According to r²SCAN, Cu$_3$Ga$_8$Ge$_4$ (space group C2, No. 5) has a Ge–neighbour distance averaged over the 8 closest atoms of 2.752 angstrom and a Ga–neighbour distance averaged over the 8 closest atoms of 2.736 angstrom. At the GGA-PBEsol level, Mn3Fe6SiGe2 (space group Immm) shows a Ge–neighbour distance averaged over the 8 closest atoms of 2.435 angstrom.